DFT results

## Pb2SSe, ultrathin sheet
DFT-LDA results
remark: doubtful
valence band maximum below the vacuum level: 4.60 eV